Computed values

Within PBE+D3(BJ), a substitutional P impurity at the Te site (next to 3 W) in ordered W0.5Mo0.5STe (P3m1) (1 out of 8) is found to have a length of lattice vector a of 3.304 angstrom, a c-axis length of 12.61 angstrom, a mean dopant-site bond length (CN = 3) of 2.439 angstrom and a change in average atomic volume of -1.824 %.

Within DFT (PBE), the ordered Ga0.2Al0.8As(100) surface (I-4) (13.5 Å thick film) is found to have an E_vac − E_VBM of 4.93 eV.

Within DFT (PBE), a freestanding sheet of CdI2 is found to have an E_vac − E_VBM of 6.41 eV.

Within DFT (PBEsol), a neutral vacant Pd site in sudburyite (PdSb) (supercell of 32 atoms) is found to have a density of states within about 0.4 eV of the Fermi energy of 0.464 states/eV per atom.

the zinc-blende GaSb(110) surface (8.8 Å thick film) was studied in TPSS (remark: doubtful: it includes the strain energy of another functional's geometry), where its γ_surf equals 0.44 J m⁻².

A substitutional Ni impurity at the Co site in Co2Cu3 (R-3m) (dopant: Ni, 7.14%) was studied in DFT (PBE), where its density of states within about 0.4 eV of the Fermi energy equals 0.862 states/eV per atom, its spin polarization near EF equals -60.35 %, its net spin magnetization integrated over the cell equals 20.85 Bohr magnetons and its maximum spin magnetic moment on a single atom equals 1.649 Bohr magnetons.

Pt substituting for Co in fluorite-type CoSi2 (Fm-3m) (1 in 8) was studied in DFT (PBEsol) (remark: doubtful: it includes the strain energy of another functional's geometry), where its energy of substitution equals 0.21 eV.

Within DFT-LDA, ordered In0.25Ga0.25Al0.5As0.5Sb0.5 (Pm) is found to have a formation energy per atom of -0.20 eV/atom.

Within DFT (PBE), the (0001) surface of hcp Ir (P63/mmc) (20.0 Å film) is found to have a γ_surf of 2.20 J m⁻².

Within DFT (PBE), the (001) surface of argutite (GeO2) (7.3 Å thick film) is found to have a mean distance to the closest neighbouring atom of 1.851 angstrom and a slab thickness between the outermost nuclei of 6.176 angstrom.

Experimentally, undoped AlP (F-43m) has a band gap of 2.43 eV. Within revPBE, Se substituting for P in AlP (Imm2) (under -1% of biaxial strain in the (110) plane, 1 in 16) is found to have a theoretical widest gap in the density of states around EF of 1.339 eV and a theoretical energy separation between the highest filled and lowest empty states of 0.000 eV.

A substitutional Hf impurity at the vanadium site (3-fold site) in V5B2Si (Fmmm) (1 out of 20) was studied in PET-OMAD-S (machine-learned potential), where its energy of substitution equals 0.88 eV.

Within DFT (PBE), the (010) surface of Ni2GeSi (Pmc21) (17.2 Å film) is found to have a mean distance to the closest neighbouring atom of 2.308 angstrom, a slab thickness between the outermost nuclei of 15.71 angstrom and a shortest interatomic distance of 2.229 angstrom.

Sr2ZnWO6 (P21/c) was studied in DFT (r2SCAN), where its theoretical energy band gap equals 3.42 eV.

the Ti2NBr(11-20) surface (P-6m2) (4.6 Å thick film) was studied in DFT (PBE), where its work function Φ equals 3.41 eV.

Within WC, the TiPtSi2(010) surface (P2_1/m) (5.6 Å thick film) is found to have a work function Φ of 4.32 eV.

Within DFT (PBEsol), the LaYO3(11-20) surface (P3m1) (7.6 Å thick film) (remark: doubtful: it includes the strain energy of another functional's geometry) is found to have a γ_surf of 1.11 J m⁻².

Within SevenNet-l3i5 (machine-learned potential), LuZrPt3Au (Cm) is found to have an average volume per atom of 18.5 Å³/atom.

A neutral vacant Y site in YAlO3 (R32) (40-atom supercell, elemental reference states) was studied in DFT (r2SCAN), where its defect formation enthalpy ΔHf equals 11.36 eV.

the LuSc2N3(10-10) surface (P-3m1) (5.6 Å thick film) was studied in DFT (PBEsol) (remark: doubtful), where its density of states within about 0.2 eV of the Fermi energy equals 0.392 states/eV per atom.

A (010) slab of CrMnAs2 (film thickness ~12 Å, plane indexed on the ordered lattice, Mo replacing the outermost Cr atoms) was studied in DFT (PBE), where its density of states within about 0.2 eV of the Fermi energy equals 0.761 states/eV per atom, its spin polarization near EF equals 8.00 % and its maximum spin magnetic moment on a single atom equals 1.969 Bohr magnetons.

A substitutional Se impurity at the Sb site (site 2 of 2) in In5Sb4Bi (Imm2) (dopant: Se, 25%) was studied in DFT (PBEsol), where its length of lattice vector a equals 4.712 angstrom, its b-axis length equals 23.09 angstrom, its c-axis length equals 6.447 angstrom, its mean dopant-site bond length (CN = 4) equals 2.762 angstrom and its change in average atomic volume equals -0.690 %.

Within DFT (PBE), a neutral vacant Be site in Be2Li (Fd-3m) (supercell of 48 atoms) is found to have a density of states within about 0.4 eV of the Fermi energy of 0.271 states/eV per atom.

Within DFT (PBEsol), a neutral Ba vacancy in Ba2Ag2CS (P-6m2) (24-atom cell) is found to have a density of states within about 0.4 eV of the Fermi energy of 0.365 states/eV per atom.

Within DFT (PBE), the (100) surface of Sc2InN3 (P21/m) (16.6 Å film) is found to have a work function Φ of 4.88 eV.

A substitutional P impurity at the C site in Ti2CN (R-3m) (1 out of 7) was studied in DFT-LDA, where its energy of substitution equals 1.61 eV.

In2AlAs3 (Cm) was studied in DFT (PBEsol) (remark: doubtful), where its b-axis length equals 12.59 angstrom.

Experimentally, TiC (Fm-3m) has a mean surface energy of 1.19 J/m² (face). Within PW91, the cubic TiC(001) surface (12.9 Å thick film) (remark: doubtful: it includes the strain energy of another functional's geometry) is found to have a γ_surf of 1.58 J m⁻².

Within DFT (PBE), a substitutional Hg impurity at the Li site (site 2 of 2) in ordered LiTa0.5Nb0.5O3 (R3) (1 out of 8) is found to have a length of lattice vector a of 5.285 angstrom, a c-axis length of 13.98 angstrom, a mean dopant-site bond length (CN = 6) of 2.515 angstrom and a change in average atomic volume of 3.858 %.

Within DFT (PBEsol), the (001) surface of RuNiSi2 (P21) (13.7 Å film) is found to have a mean distance to the closest neighbouring atom of 2.362 angstrom, a slab thickness between the outermost nuclei of 12.12 angstrom and a shortest interatomic distance of 2.333 angstrom.

The (001) surface of RuCo (P2/m) (6.4 Å film) was studied in PW91, where its work function Φ equals 4.78 eV.

Within HSE06@PBE, the (110) surface of BTaO4 (I41/amd) (13.2 Å film) is found to have a theoretical lowest direct bandgap of 5.345 eV.